transition-state theory on ωB97M-V//r²SCAN+rVV10 run on methylated amorphous SiO2 with 2.8 Si-CH3/nm² and 1.4 OH/nm² (model of SiOCH), hexanethiol adsorbed, 10 Pa gas pressure, 1.45 nm² cell (remark: not checked against measurements; one patch of a glass that a learned potential made; the slab may have a lower form) finished: common logarithm of the fraction of sites occupied by the intact molecule at equilibrium at 250 °C, disregarding reactions = -5.6